{"compound": "GeSi2N4", "space_group": "P21/m", "system": "neutral N vacancy (site 2 of 4), 28-atom cell, from the pure elements", "method": "vdW-DF-cx", "remark": "doubtful: it includes the strain energy of another functional's geometry", "formation energy [eV]": 5.37}
{"compound": "Be12Ti", "space_group": "C2/m", "system": "neutral Be vacancy (10-fold site), 26-atom cell, Be-rich", "method": "DFT-PBEsol", "formation energy [eV]": 2.04}
{"compound": "Ca₃SnSe₄", "space_group": "Pmmm, orthorhombic", "system": "Sn_Se⁰ (site 3 of 3), 32-atom cell, from the pure elements", "method": "r2SCAN+D3(BJ)", "remark": "doubtful: it includes the strain energy of another functional's geometry", "formation energy [eV]": 4.14}
{"compound": "WMoS2Te2", "space_group": "P3m1", "system": "neutral Mo-on-Te antisite (next to 3 Mo), 24-atom cell, from the pure elements", "method": "rev-vdW-DF2", "formation energy [eV]": 3.99}
{"compound": "Ga3AlO6", "space_group": "Cm", "system": "neutral Al-on-Ga antisite (site 1 of 3), 30-atom cell, from the pure elements", "method": "DFT-PBE", "formation energy [eV]": -2.92}
{"compound": "Sc₂BC₂", "space_group": "I4/mmm, tetragonal", "system": "Va_B⁰, under -0.75% of biaxial strain in the (001) plane, 25-atom cell, from the pure elements", "method": "DFT-PBEsol", "formation energy [eV]": 3.86}
{"compound": "Ge₇Si₃", "space_group": "Cm, monoclinic", "system": "Va_Si⁰ (site 3 of 3), 30-atom cell, Ge-rich", "method": "DFT-PBEsol", "formation energy [eV]": 2.48}
{"compound": "CsCl-type MgPd", "system": "Pd_Mg⁰, 32-atom cell, Mg-rich", "method": "DFT-PBEsol", "formation energy [eV]": 2.21}
{"compound": "2H-molybdenum disulphide", "system": "Sᵢ⁰, 24-atom cell, S-rich", "method": "PBE+D3(BJ)", "formation energy [eV]": 2.74}
{"compound": "MgZnHf₂O₆", "space_group": "R3, rhombohedral", "system": "Va_Hf⁰ (site 1 of 2), 40-atom cell, from the pure elements", "method": "SevenNet-0 (machine-learned potential)", "formation energy [eV]": 15.79}
{"compound": "Pt₃Se₄S₂", "space_group": "R3, rhombohedral", "system": "Va_S⁰ (site 2 of 2), 36-atom cell, from the pure elements", "method": "r2SCAN+rVV10", "remark": "doubtful: it includes the strain energy of another functional's geometry", "formation energy [eV]": 1.81}
{"compound": "In₄P₂AsSb", "space_group": "Pmm2, orthorhombic", "system": "As_In⁰ (next to 2 P and 2 Sb), 32-atom cell, from the pure elements", "method": "DFT-PBEsol", "formation energy [eV]": 1.25}